Compound & System & Theory & Remark & Harmonic wavenumber (intensity-weighted mean) [cm-1] \\
\hline
hydrogen-terminated silicon (100)-(2×1) with one hydrogen atom at each end of every dimer & band of the antisymmetric C-H stretch of CH3 bonded to O (the higher in wavenumber of 2 such; 2 modes per cell) at the reacting site after the step Si-H* + Si(nPr)(OMe)3 → Si-Si(nPr)(OMe)2* + MeOH, in-plane cell area of 1.2 nm² & rev-vdW-DF2 & the product may have lower forms & 3004 \\
α-cristobalite SiO$_2$(101) surface with 4.9 single silanol groups per nm² & band of the bend of CH bonded to two C and Hf (mixed with the C-C stretch of CH bonded to two C and Hf; the highest in wavenumber of 5 such; 2 modes per cell) at the reacting site before the step O-Hf(C5H5)(NMe2)2* → O-HfH(C5H5)(NMe2)* + MeN=CH2 (earlier: HfCp(NMe2)3 binds at O-H and loses NMe2 as HNMe2), in-plane cell area of 1.6 nm² & DFT (PBEsol) & such values missed their lab check in r2SCAN+rVV10 & 1428 \\